First-principles data

the aqueous cleavage of the Si-O bond of Si(OSiH3)(OH)2-OSiH3 (a cluster model of SiO2) by OH⁻, 2 further explicit waters, etchant at 1 mol/L, associative path | ωB97M-V/SMD//B3LYP-D4 (remark: this method missed its lab check) | free energy of activation ΔG_act (25 °C, max. rise from reactants or any prior minimum): 53.5 kJ mol⁻¹ | log10 of the pseudo-first-order Eyring rate constant per bond in s⁻¹ at 25 °C and 1 mol/L etchant: 3.4 | log10 of the bimolecular Eyring rate constant per bond (L mol⁻¹ s⁻¹, 25 °C, dilute limit): 8.1
TaSi2 (tantalum silicide) (P6222, hexagonal), O_i diffusion, in the fastest direction, within the (001) plane, under 1 bar of O2, as if the solution stayed dilute and no compound formed | r²SCAN+rVV10 + harmonic transition-state theory on rescaled r²SCAN geometries and vibrations (remark: not checked against measurements; reaching this path from the most stable site may cost more) | base-10 logarithm of the permeability in atoms per meter per second at 100 °C: 12.9 | base-10 logarithm of the permeability in atoms per meter per second at 400 °C: 14.9 | base-10 logarithm of the permeability in atoms per meter per second at 800 °C: 15.9
wet-etch reaction in which aqueous HF2⁻ breaks the Si-Si bond of silicon modeled as a SiH2(SiH3)-SiH3 cluster, no further explicit waters, etchant at 1 mol/L, associative path | ωB97M-V/SMD//B3LYP-D4 (remark: this method missed its lab check; with so few waters the barrier may be far off) | free energy of activation ΔG_act (25 °C, max. rise from reactants or any prior minimum): 73.6 kJ mol⁻¹ | log10 of the pseudo-first-order Eyring rate constant per bond in s⁻¹ at 25 °C and 1 mol/L etchant: -0.1 | log10 of the bimolecular Eyring rate constant per bond (L mol⁻¹ s⁻¹, 25 °C, dilute limit): -0.1
Se_N substitutional at a three-Ga-backed N dangling-bond site near a SiO2/polar-face GaN interface, 1.0 Å into the GaN from interface 2, the N face, (000-1), of GaN against SiO2 | HSE06 (remark: one site in one model; a metastable level; includes a wider rearrangement of the stack; its depth differs with its charge; this method missed its lab check) | energy of the +2/+1 transition level relative to the valence-band edge of GaN: 0.63 eV
GaMe3 adsorbed on Si(100)-(2×1), with one Br on each dimer atom, coverage 0.85 per nm², intact | r²SCAN+rVV10 (remark: not checked against measurements; at best metastable, as a reacted form is lower in r2SCAN+rVV10) | adsorption energy E_ads (negative = exothermic): -0.43 eV
InF3 (01-12), ligand transfer F* + AlCl2(CH3) → Cl* + AlFCl(CH3), which hands Cl to a top In atom (originally bonded to 6 F), 1.17 nm² cell | r²SCAN+rVV10 (remark: not checked against measurements) | binding energy of the reactant on the surface before reaction (negative if bound): -2.46 eV
wurtzite GaN (P63mc), Mn on Ga's site next to Zn on Ga's site, in its lowest form at each charge | DD-r²SCAN (remark: not checked against measurements) | (0/-) defect level above the top of the valence band: 1.53 eV | pressure derivative of the (0/-1) level position above the valence-band maximum: 14 meV/GPa | d(E_C − E_T)/dp, 0/-1 level: 23 meV/GPa
acidic Sc–N hydrolysis (cluster: ScCl2(H2O)-NHSc(OH)2(H2O), model for: ScN, etchant: aq. H3O⁺), 3 further explicit waters, etchant at 1 mol/L, hydrolysis | r²SCAN-D4/SMD//B3LYP-D4 (remark: this method missed its lab check; includes the metal's uptake of water; the metal may hold too few waters; forms with a further bridge, which can be much lower, were left out) | G(reactant complex) − G(separated reactants) at 25 °C: -124.3 kJ mol⁻¹ | Gibbs energy of the transition state relative to the separated reactants (Sc-N breaks and 2 H transfers, 25 °C): -68.1 kJ/mol | Gibbs energy ΔG of the post-reactive complex relative to the reactants at infinite separation (25 °C): -173.4 kJ mol⁻¹
tetragonal P4mm PbTiO3 (001) grown on a SrO-terminated SrRuO3(001) bottom electrode and capped with a Pt(001) top electrode, in short circuit, 17 cation planes thick, ending in TiO2, cubic perovskite SrRuO3 and fcc Pt strained to fit the film, abrupt single-domain model, polarized away from the top interface | r²SCAN+rVV10 (remark: not checked against measurements; carriers spilled into the film in r2SCAN+rVV10, so barriers and fields reflect a pinned band edge, not the interface) | out-of-plane zero-field polarization of the structure at the film center: 73.5 μC/cm2 | electric displacement D at the film center: 71.6 μC/cm2
diamond(100)-(2×1), with one H on each dimer atom, after replacing 11.9 H per nm² by Cl, removal of one surface atom as CCl4(g), 1.01 nm² cell | r²SCAN+rVV10 (remark: not checked against measurements; an upper bound) | lowest removal energy found among the sites, with any ligands supplied by the surface: 3.16 eV
Zn2SnO4 (P4122):Ce_Sn 12.5%, 1.5×10²¹ cm⁻³, periodic array of neutral dopants, at the undoped r2SCAN lattice, no spin-orbit coupling | TASK on r²SCAN geometries (remark: not checked against measurements) | computed ⟨E_IB⟩ − E_V of the lowest gap impurity band: 2.43 eV | computed lowest in-gap impurity band, lower edge relative to the valence band maximum: 2.43 eV | computed E_IB,top − E_VBM for the lowest in-gap impurity band: 2.43 eV | occupation of the lowest dopant-induced band in the gap: 0.0 % | fraction on Ce of the lowest impurity band in the gap: 99 % | weight on atoms neighboring Ce of the lowest impurity band in the band gap: 0.0 %
gas-phase abstraction Cu(Me-amd) + NH2 → Cu(CH3NC(CH2)NCH3) + NH3, Me-amd: N,N'-dimethylacetamidinate | transition-state theory with Eckart tunneling on PBE0-D3(BJ)//ωB97X-D3(BJ) (remark: not checked against measurements; overstated, as the saddle lies below the reactants; the pair may be trapped as a complex) | log10 k at 100 °C (high-pressure limit, k in cm³ molecule⁻¹ s⁻¹): -12.1 | log10 k at 200 °C (high-pressure limit, k in cm³ molecule⁻¹ s⁻¹): -12.7 | log10 k at 300 °C (high-pressure limit, k in cm³ molecule⁻¹ s⁻¹): -13.0 | log10 k at 400 °C (high-pressure limit, k in cm³ molecule⁻¹ s⁻¹): -13.2
A-type La2O3, zinc interstitial (Zn_i) | DD-RSH-CAM (remark: r2SCAN misplaces the host's 4f levels; a lower state may be missing; the host's gap may be too wide; this method missed its lab check) | (3-/4-) defect level above the top of the valence band: 5.54 eV | (3-/4-) defect level below the bottom of the conduction band: 0.69 eV
Ge(001)-2×1 surface without adsorbates, band of the rock of SiH2 bonded to C and Ge (mixed with the rock of CH3 bonded to Si; one mode per cell) at the reacting site after the step SiH3CH3(g) → SiH2CH3* + H* (at the two atoms of one dimer (bare Ge and bare Ge)), 2.6 nm² cell | PBEsol (remark: not checked against measurements; the product may have lower forms; rough, from few k-points) | sum of the two in-plane components of the infrared intensity per cell: 6.2 km/mol
silicon vacancy near the interface of SiO2 with the (001) surface of relaxed Si0.5Ge0.5, 4.9 Å into the Si0.5Ge0.5 from interface 2, at a site bonded to 2 Ge + 2 Si | HISS (remark: one site in one model; shallow levels aren't counted; the defect moves or rebonds away from this site; its rebonding leaves an atom further out short of a bond) | charge state with minimum formation energy at the Si0.5Ge0.5 VBM: 0.00 e | q (E_F at Si0.5Ge0.5 CBM): -2 e
gas-phase exchange Mo(CH2CHCH2)Cp(CO)2 + SiCl4 = MoCpCl(CO)2 + SiCl3CH2CHCH2 | ωB97M-V//ωB97X-D3(BJ) (remark: not checked against measurements) | ΔH_rxn at 298 K: 82.7 kJ mol⁻¹ | ΔG of reaction at 100 °C and 1 bar: 62.3 kJ mol⁻¹ | ΔG of reaction at 200 °C and 1 bar: 57.8 kJ mol⁻¹ | ΔG of reaction at 300 °C and 1 bar: 53.3 kJ mol⁻¹ | ΔG of reaction at 400 °C and 1 bar: 49.0 kJ mol⁻¹
clean Al(111), F atom (bonded to C; F-C 1.38 Å; one of 4 alike) of intact adsorbed hexafluorobutadiene, coverage 0.91 per nm² | r²SCAN+rVV10 (remark: at best metastable, as a reacted form is lower) | Δz above the uppermost heavy atom of the adsorbate-free surface: 2.9 Å
As2Se3 (C2/m, monoclinic), tantalum interstitial (Ta_i) | DD-RSH-CAM (remark: the guest may have taken a host atom's site) | nearest-neighbour Ta–Se distance, charge state +5: 2.51 Å
amorphous In-Ga-Zn oxide (In:Ga:Zn = 4:1:1), In atom (bonded to 5 O; to 6 O without the defect; 2.52 Å from the defect) at an O vacancy (charge 0; the missing O was bonded to 3 In; nearest metals In at 1.7 Å, In at 2.1 Å, In at 2.5 Å, In at 3.1 Å and In at 3.1 Å) | HSE06 on r²SCAN geometries (remark: such values missed their lab check, which had only other elements; a learned potential made the glass; it may ionize in a larger cell) | QCC C_Q for In-115: 108 MHz
corundum (Al2O3), lanthanum–oxygen defect pair (La_Al–O_i), charge 0, C1 symmetry, local vibrational mode: the 2nd highest of 2, mainly a stretch of Al-O | r²SCAN (remark: may lie within the host's longitudinal optical band) | normalized kinetic energy distribution (KED) weight in the mode for a neighboring Al atom 1.73 Å away from the defect's O: 0.20 | fraction of the mode's kinetic energy localized on the defect's O atom: 0.16 | modal KE fraction (nearby O, higher value of 2): 0.07 | modal KE fraction (nearby O, lower value of 2): 0.07 | fraction of the mode's kinetic energy on one O atom 1.43 Å from the defect O atom: 0.02
one-layer AlGaS2Se sheet isostructural with α-In2Se3, atomic layers S-Al-Se-Ga-S counted from the bottom, the polar form is the one with its fourfold metal below, uniform polarization reversal at fixed lattice, at the transition state | r²SCAN+rVV10 (remark: not checked against measurements) | Al–Se bond length at 4-coordinated Al: 2.30 Å | Al–S bond length at 4-coordinated Al: 2.32 Å | shortest Ga–S interatomic distance for Ga with 6 neighbours: 2.33 Å | longest Ga–S bond length (6-fold coordinated Ga): 2.40 Å | shortest Ga–Se interatomic distance for Ga with 6 neighbours: 2.59 Å | longest Ga–Se bond length (6-fold coordinated Ga): 2.99 Å
amorphous phase of InGaZnO4 (3 K/ps quench), O atom (bonded to 3 In and 1 Zn; 3.77 Å from the defect) at an O vacancy with one H 4.4 Å away (charge +1; as H on metal; the missing O was bonded to 2 Ga and 1 Zn; the metals nearest to the vacant site are Ga at 1.8 Å, Ga at 2.0 Å, Zn at 2.7 Å, Zn at 2.9 Å and Zn at 3.2 Å) | r²SCAN (remark: not checked against measurements; a learned potential made the glass; without the cell's charged background, about 0.2 eV higher per unit of positive charge; with the core hole its sign may differ) | ΔE_B(O 1s, initial state) with respect to the pristine-film O average: 0.49 eV | initial-state oxygen 1s core-electron binding energy minus that of the same atom without the defect: 0.04 eV
Cu2Al3 intermetallic (P-3m1, trigonal), free-standing [2-1-10] NW (diameter 0.47 nm), 5 atoms per repeat, as Al3Cu2 | PBEsol on rescaled r²SCAN geometries (remark: this method missed its lab check on elements' work functions; run without spin, though it may be magnetic) | workfunction ϕ: 3.98 eV
the aqueous cleavage of the Sn-O bond of Sn(OH)3-OSi(OH)3 (a cluster model of a silicate of Sn) by HF with H3O⁺, 3 further explicit waters, etchant at 1 mol/L, its parts already together, a path on which the metal first binds the new group | ωB97M-V/SMD//B3LYP-D4 (remark: this method missed its lab check; the metal has fewer neighbors than in many solids, so may react far more easily than its film; the metal may hold too few waters; ωB97M-V's barriers on metals are below measured ones; forms with a further bridge, which can be much lower, were left out) | gas-phase electronic energy component of the Gibbs free energy of activation at 25 °C: 87.5 kJ mol⁻¹ | solvation part of ΔG_act (continuum model, T = 25 °C): -32.9 kJ mol⁻¹ | zero-point vibrational energy (ZPVE) contribution to the Gibbs energy of activation at 25 °C: 3.8 kJ mol⁻¹ | ΔH_therm contribution to ΔG‡(25 °C): -2.5 kJ mol⁻¹ | -TΔS term in the Gibbs free energy barrier at 25 °C: 5.9 kJ mol⁻¹